{"formula": "pseudomorphic rhodium on zirconium (0001)", "case": "overlayer coverage Θ = 1 monolayer", "xc": "r2SCAN+rVV10", "remark": "the slab's magnetism may be an artefact", "work function [eV]": 4.30, "minimum interatomic distance between the first monolayer and substrate Zr [Å]": 2.54, "magnitude of the Hirshfeld spin moment per top-layer atom [μ_B]": 0.00, "surface d-band center vs. E_F, top layer [eV]": -1.57}
{"formula": "polar orthorhombic (Pca21) ZrO2 with Sc on 6.25% of the cation sites and compensating vacancies on 1.56% of the O sites", "case": "(001) film at -3% biaxial strain, one quasi-random Zr30Sc2O63 cell, uniform polarization reversal with oxygen crossing the cation planes, through Pbcm", "xc": "HSE06 on r2SCAN+rVV10 geometries", "computed band gap (at the transition state) [eV]": 4.69}
{"formula": "tetragonal zirconia", "case": "Ar interstitial (Ar_{i})", "xc": "r2SCAN with HSE06 band edges", "remark": "a lower state may be missing; the carriers may be the host's own; the host's gap may be too narrow; the carriers probably lie mostly on the host's atoms", "(0/+2) CTL above the VBM [eV]": 2.12, "(0/+2) CTL below the CBM [eV]": 3.59, "(-1/0) CTL above the VBM [eV]": 5.15, "(-1/0) CTL below the CBM [eV]": 0.56}
{"formula": "InGaZnO4 quenched into the amorphous state at 3 K ps⁻¹", "case": "In atom (bonded to 6 O; 3.25 Å from the defect) at an O vacancy (charge +2; the missing O was bonded to 3 Ga; nearest metals Ga at 1.7 Å, Ga at 2.1 Å, Ga at 2.7 Å, Ga at 2.7 Å and In at 3.3 Å)", "xc": "HSE06 on r2SCAN geometries", "remark": "such values missed their lab check, which had only other elements; a learned potential made the glass; includes a lasting rearrangement of the glass", "¹¹⁵In NQCC (C_Q) [MHz]": -145}
{"formula": "a stack of amorphous ZrO2 between Pt(111) electrodes", "case": "interface 1", "xc": "LAK", "remark": "one small model of the interface; run without spin; the same calculation in HSE06 failed its lab check on electron barriers", "p-type Schottky barrier height (Fermi level to oxide VBM) [eV]": 1.70}
{"formula": "one Cr atom on free-standing pristine graphene, at 6% biaxial tension", "xc": "HSE06+rVV10 on r2SCAN+rVV10 geometries", "remark": "the same calculation in r2SCAN+rVV10 missed its lab check", "E_b at the lowest-energy site, relative to the free atom (positive = bound) [eV]": 0.72, "transition-state energy for penetration relative to the free atom [eV]": 2.75}
{"formula": "the gas-phase ion-pair formation e⁻ + CuF → Cu⁺ + F⁻ + e⁻", "xc": "B2GP-PLYP-D3(BJ)//ωB97X-D3(BJ)", "remark": "not checked against measurements", "reaction threshold energy from thermochemistry at 0 K [eV]": 8.60}
{"formula": "CuAl", "sg": "C2/m", "case": "0.2 at.% excess Cu, cell with β = 125°", "xc": "PBEsol + dilute-defect thermodynamics", "remark": "the same calculation in r2SCAN missed its lab check on diffusion in compounds", "Q_eff (E_f + E_m) for diffusion via Al vacancies, ∥ a, 300 °C [eV]": 1.72, "Q_eff (E_f + E_m) for diffusion via Cu vacancies, ∥ a, 300 °C [eV]": 1.92, "apparent activation energy of a-axis diffusion by the Al interstitial mechanism at 300 °C, including defect formation and migration [eV]": 2.26, "apparent activation energy of a-axis diffusion by the Cu interstitial mechanism at 300 °C, including defect formation and migration [eV]": 1.90}
{"formula": "β-Si3N4(0001) terminated with 6.0 NH2 and 6.0 NH groups per nm²", "case": "reaction N-GaEt2* + NH3 → N-GaEt(NH2)* + C2H6 (co-reactant's ligand exchange; following N-H* + GaEt3 → N-GaEt2* + C2H6; the grafted Ga is bonded to one N and one NH2 of the surface), periodic surface cell, 1.50 nm²", "xc": "transition-state theory on HSE06-D3(BJ)//r2SCAN+rVV10", "remark": "r2SCAN+rVV10 missed its lab check on barriers", "log10 r (r in s⁻¹ per free site), from the gas phase at 1 Torr and 100 °C": -11.5, "log10 r (r in s⁻¹ per free site), from the gas phase at 1 Torr and 200 °C": -8.3, "log10 r (r in s⁻¹ per free site), from the gas phase at 1 Torr and 300 °C": -6.2, "log10 r (r in s⁻¹ per free site), from the gas phase at 1 Torr and 400 °C": -4.6, "base-10 logarithm of the rate constant (s⁻¹) at 100 °C, with the adsorbed state as the initial state": -6.9, "base-10 logarithm of the rate constant (s⁻¹) at 200 °C, with the adsorbed state as the initial state": -2.7}
{"formula": "RuHCl3(ads) → RuCl3(ads) + H(ads) on the Ru(0001) surface", "xc": "optB88-vdW//rev-vdW-DF2", "remark": "the same calculation in rev-vdW-DF2 missed its lab check", "transition-state energy relative to the adsorbed reactant [eV]": 0.47}
{"formula": "the gas-phase dissociative electron attachment e⁻ + SbHMe2 → SbMe2 + H⁻", "xc": "r2SCAN-D4//ωB97X-D3(BJ)", "remark": "not checked against measurements", "reaction threshold energy from thermochemistry at 0 K [eV]": 2.05}
{"formula": "monoclinic hafnium oxide", "sg": "P2_1/c", "case": "N interstitial (N_{i}), net magnetization 1 μB (q = +2), 0 μB (q = +1)", "xc": "hybrid DFT (HSE06)", "remark": "such values missed their lab check", "lattice relaxation energy in charge state +2, starting from the relaxed structure of charge state +1 [eV]": 1.81, "Huang–Rhys factor on the q = +2 potential energy surface, starting from the q = +1 structure": 54, "energy of the effective phonon mode at charge +2, 1D configuration coordinate for the +2/+1 transition [meV]": 30, "lattice relaxation energy in charge state +1, starting from the relaxed structure of charge state +2 [eV]": 2.07, "Huang–Rhys factor on the q = +1 potential energy surface, starting from the q = +2 structure": 40, "energy of the effective phonon mode at charge +1, 1D configuration coordinate for the +2/+1 transition [meV]": 48}